cubic Zr4CN3 (space group #221), C_i^{0}, supercell size: 32 atoms, reference: pure elements; DFT (PBEsol); formation energy 4.51 eV
simple cubic germanium, Sn_Ge, substituted fraction x = 1/32; LAK (remark: doubtful: it includes the strain energy of another functional's geometry); substitution energy 0.48 eV
trigonal NiCoTe4 (space group #164); MACE-MPA-0 (machine-learned potential); elastic constant C44 12.22 GPa
NdAu2Si2 (space group I4/mmm); r2SCAN meta-GGA (remark: not the ground state); net magnetic moment 0.64 μB/atom
cubic Nb3Sb (space group #223), As_Sb, substituted fraction x = 1/8; r2SCAN meta-GGA; lattice constant a 5.263 Å; mean distance from the doped site to its 12 nearest neighbours 2.897 Å; change in volume per atom -1.017 %
trigonal Ga3InAl2As6 (space group #157); AM05 (remark: doubtful: it includes the strain energy of another functional's geometry); formation energy -0.34 eV/atom
orthorhombic Zn2Cd2Se3S (space group #42); HSE06@PBE; calculated band gap 1.84 eV
trigonal hafnium ditelluride (space group #164), two-dimensional structure, layer count 1; DFT-LDA; density of states within about 0.2 eV of the Fermi level 0.316 states/eV per atom
trigonal Zn2CaSb2 (10-11) surface (space group #164), 13.8 Å slab; DFT (PBE); electron affinity 3.61 eV
monoclinic Th3B2C3 (110) surface (space group #10), 10.4 Å slab; SevenNet-l3i5 (machine-learned potential); surface energy 0.83 J/m2
orthorhombic Co2MoB4 (001) surface (space group #71), 18.5 Å slab; DFT (PBEsol); surface energy 2.64 J/m2
tetragonal sodium thioarsenate (space group #114); DFT (PBEsol); mean electron effective mass 0.57 m_e